Calculated properties

WPO$_{4}$ (Cmcm), at a pressure of 15 GPa / PBEsol (remark: doubtful: a missing or small moment may come from starting with too little spin, or none) / electronic density of states near the Fermi level (within about 0.4 eV) 0.505 states/eV per atom